When Ag1 Au2 Cu1 Sn2 (#63) is calculated with RPBE, the D(E) averaged from about 0.4 eV below to about 0.4 eV above EF is 0.351 states/eV per atom.
We ran DFT (PBE) on Ge4 Ta1 V1 (#26) ([001] axis strained by +2%, remaining dimensions unchanged) and found that its D(E) averaged from about 0.4 eV below to about 0.4 eV above EF is 0.582 states/eV per atom.
We ran DFT-LDA on Hf5 N6 Nb1 (#164) (under biaxial strain of -1% in the (0001) plane) and found that its D(E) averaged from about 0.4 eV below to about 0.4 eV above EF is 0.301 states/eV per atom, its energy relative to the unstrained structure is 3.423 meV/atom and its average in-plane stress (tensile positive) is -5.108 GPa.
When Hf1 N3 Ti1 V1 (#164) (ordered P-3m1 structure with 33% unlike-atom pairs) is calculated with TPSS, the D(E) averaged from about 0.4 eV below to about 0.4 eV above EF is 0.512 states/eV per atom.
We ran DFT (PBE) on Ca3 Cl2 Cu2 O4 (#139) (uniaxial strain ε = -2.4% along [001]) and found that its D(E) averaged from about 0.4 eV below to about 0.4 eV above EF is 0.150 states/eV per atom, its energy relative to the unstrained structure is 1.096 meV/atom and its uniaxial stress (tension positive) is -0.878 GPa.
When Co1 Fe6 Mn1 (#139) is calculated with DFT (PBEsol), the D(E) averaged from about 0.4 eV below to about 0.4 eV above EF is 1.013 states/eV per atom, the spin polarization around the Fermi energy is 28.11 % and the largest local magnetic moment (spin contribution) is 2.254 μB.
We ran DFT-LDA on molybdenum monocarbide (MoC) (#194) (10 GPa) and found that its D(E) averaged from about 0.4 eV below to about 0.4 eV above EF is 0.331 states/eV per atom.
When ZrWN2 (P-6) is calculated with DFT (PBE), the D(E) averaged from about 0.4 eV below to about 0.4 eV above EF is 0.166 states/eV per atom.
When cubic perovskite SrVO3 (FM spin arrangement) is calculated with r2SCAN meta-GGA, the D(E) averaged from about 0.4 eV below to about 0.4 eV above EF is 0.304 states/eV per atom and the spin polarization around the Fermi energy is 87.72 %.
When PdNiSi2 (Pmm2) is calculated with DFT (PBE), the D(E) averaged from about 0.4 eV below to about 0.4 eV above EF is 0.284 states/eV per atom.
When Bi1 Mg14 Si1 (#38) is calculated with rSCAN, the D(E) averaged from about 0.4 eV below to about 0.4 eV above EF is 0.388 states/eV per atom.
We ran PBE+D3(BJ) on Sr3Co2O5Cl2 (I4/mmm) (+1.5% uniaxial strain along [110], other dimensions held) and found that its D(E) averaged from about 0.4 eV below to about 0.4 eV above EF is 0.586 states/eV per atom, its spin polarization around the Fermi energy is -67.05 %, its energy relative to the unstrained structure is 1.843 meV/atom and its uniaxial stress (tension positive) is 2.309 GPa.
When Al3 Ni1 Ru2 (#47) (uniaxial strain ε = +2.25% along [100]) is calculated with DFT (PBE), the D(E) averaged from about 0.4 eV below to about 0.4 eV above EF is 0.369 states/eV per atom, the energy relative to the unstrained structure is 4.874 meV/atom and the uniaxial stress (tension positive) is 5.140 GPa.
When Ba3 Mo2 O7 (#139) (under biaxial strain of -1% in the (110) plane) is calculated with DFT (PBEsol), the D(E) averaged from about 0.4 eV below to about 0.4 eV above EF is 0.361 states/eV per atom, the energy relative to the unstrained structure is 2.533 meV/atom and the average in-plane stress (tensile positive) is -2.744 GPa.
When MnFe2Pt4Ni5 (Pmm2) (+2% biaxial strain in the (100) plane, other dimensions held) is calculated with DFT-LDA, the D(E) averaged from about 0.4 eV below to about 0.4 eV above EF is 1.002 states/eV per atom, the spin polarization around the Fermi energy is -25.99 %, the largest local magnetic moment (spin contribution) is 3.293 μB and the average in-plane stress (tensile positive) is 9.607 GPa.
We ran DFT-LDA on BaCuIrAs2 (I-4m2) and found that its D(E) averaged from about 0.4 eV below to about 0.4 eV above EF is 0.639 states/eV per atom.
When Mo1 N2 Ti1 (#174) (uniaxial strain ε = +1% along [11-20]) is calculated with MS2 (remark: doubtful), the D(E) averaged from about 0.4 eV below to about 0.4 eV above EF is 0.207 states/eV per atom.
We ran rev-vdW-DF2 on Pd2 S1 Se3 (#4) (+2% equibiaxial strain in (001), other strain components zero) and found that its D(E) averaged from about 0.4 eV below to about 0.4 eV above EF is 0.259 states/eV per atom, its energy relative to the unstrained structure is 9.886 meV/atom and its average in-plane stress (tensile positive) is 3.733 GPa.
We ran revPBE on C4 Mo3 Si2 Zr3 (#164) and found that its D(E) averaged from about 0.4 eV below to about 0.4 eV above EF is 0.486 states/eV per atom.
When Al10 Cu1 Pt4 (#139) (uniaxial strain ε = +2.4% along [110]) is calculated with DFT-LDA, the D(E) averaged from about 0.4 eV below to about 0.4 eV above EF is 0.368 states/eV per atom.
When C3 Mo1 Si2 (#156) is calculated with rev-vdW-DF2 (remark: doubtful: the average over energy may be far from the value at the Fermi level itself, and can even change the other way), the D(E) averaged from about 0.4 eV below to about 0.4 eV above EF is 0.335 states/eV per atom.
We ran DFT (PBE) on Mg4As2S (P3m1) (P3m1 order with 25% unlike pairs) and found that its D(E) averaged from about 0.4 eV below to about 0.4 eV above EF is 0.284 states/eV per atom and its energy per atom referenced to the P-6m2-ordered phase with 100% unlike pairs is 96.10 meV/atom.
When Al1 Pt1 (#123) is calculated with DFT (PBEsol), the D(E) averaged from about 0.4 eV below to about 0.4 eV above EF is 0.330 states/eV per atom.
We ran r2SCAN meta-GGA on P2 Pb3 Pt1 (#1) and found that its D(E) averaged from about 0.4 eV below to about 0.4 eV above EF is 0.325 states/eV per atom.